Compound  Space group  Case  Functional  Shortest interatomic distance from Sn in the bulk crystal (charge state 0) [Å]  Lowdin charge of Sn, bulk defect in charge state 0 [e]  ΔV<sub>rel</sub> (bulk, q = 0) [Å³]
carbon  Fd-3m, no. 227  substitutional Sn on the C site at the 30° Shockley partial dislocation, Burgers vector 1/6⟨112⟩, line along ⟨110⟩, glide plane (111), core structure: glide set, with its core atoms paired along the line, one defect per 10.1 Å of line  r2SCAN  1.88  1.38  17.1